Computed values

| Crystal | Space group | System | Theory | Remark | Theoretical band-gap energy [eV] | expt. |
|---|---|---|---|---|---|---|
| cubic disodium molybdate | - | under biaxial strain of -1% in the (001) plane | DFT-PBEsol | - | 4.45 | unstrained Na2MoO4 (Fd-3m): optical gap 4.57 eV (absorption edge from [F(R)hv]^2 plot, UV-Vis diffuse reflectance) |
| arsenic(III) iodide (AsI3) | R-3 | - | B3PW91 | - | 3.28 | band gap 2.08 eV (293 K, indirect, optical absorption) |
| α-lead difluoride | Pnma | - | PW91 | - | 4.35 | PbF2 (CaF2 type, Fm-3m): band gap 5.0 eV (approximate) |
| orthorhombic barium titanium oxide | - | under biaxial strain of -2.4% in the (001) plane | PBE0 | doubtful: the step to a band edge, which was taken from another method's bands, may not hold here | 4.23 | unstrained BaTiO3 (tetragonal, P4mm): band gap 3.3 eV |
| PbSi3C | C2/m | - | r2SCAN+rVV10 | - | 0.00 | - |
| epsilon-iron monosilicide | - | - | HSE03 | doubtful: the step to a band edge, which was taken from another method's bands, may not hold here | 1.11 | band gap 0.06 eV (ε, B20) |
| PtHfS4 | P2/m | - | GW (G0W0@PBE) | - | 1.39 | - |
| SnTiSi2O8 | Immm | - | mBJ | - | 3.03 | - |